Calculated properties

When an added oxygen atom in amorphous Ta50N32O18 (top of the lowest-barrier long-range migration path in one cell, tantalum neighbors at 1.94, 2.01 and 2.10 Å) is calculated with DFT-r2SCAN (remark: a learned potential made the glass), the imaginary vibrational frequency of O in the fixed host (lowest of three modes) is 234 cm⁻¹, the rigid-host ν_vib(O) for the middle of the three modes is 464 cm⁻¹ and the ν_max of the three O modes (host fixed) is 732 cm⁻¹.

We ran DFT-r2SCAN on an added oxygen atom in amorphous Ru70Ta30 (in one cell, at the highest saddle of the easiest endless path, with nearby atoms Ta 1.96, Ta 1.97, Ru 2.12 Å away) (remark: a learned potential made the glass) and found that its imaginary vibrational frequency of O in the fixed host (lowest of three modes) is 165 cm⁻¹, its rigid-host ν_vib(O) for the middle of the three modes is 306 cm⁻¹ and its ν_max of the three O modes (host fixed) is 725 cm⁻¹.

When an extra O atom in amorphous Ti37Al27C36 (in one cell, at the highest saddle of the easiest endless path, with nearby atoms Al 1.80, Al 1.87, Ti 1.96, Ti 2.46 Å away) is calculated with DFT-r2SCAN (remark: a learned potential made the glass), the imaginary vibrational frequency of O in the fixed host (lowest of three modes) is 115 cm⁻¹, the rigid-host ν_vib(O) for the middle of the three modes is 469 cm⁻¹ and the ν_max of the three O modes (host fixed) is 576 cm⁻¹.

We ran DFT-r2SCAN on an extra O atom in amorphous Ir45Ta55 (in one cell, at the highest saddle of the easiest endless path, with nearby atoms Ta 1.98, Ir 2.00, Ta 2.07, Ta 2.41 Å away) (remark: a learned potential made the glass) and found that its imaginary vibrational frequency of O in the fixed host (lowest of three modes) is 44 cm⁻¹, its rigid-host ν_vib(O) for the middle of the three modes is 336 cm⁻¹ and its ν_max of the three O modes (host fixed) is 673 cm⁻¹.

When an added oxygen atom in amorphous W2C (in one cell, at the highest saddle of the easiest endless path, with nearby atoms W 1.95, W 1.99, W 2.07, W 2.38, W 2.47 Å away) is calculated with DFT-r2SCAN (remark: a learned potential made the glass), the imaginary vibrational frequency of O in the fixed host (lowest of three modes) is 217 cm⁻¹, the rigid-host ν_vib(O) for the middle of the three modes is 477 cm⁻¹ and the ν_max of the three O modes (host fixed) is 765 cm⁻¹.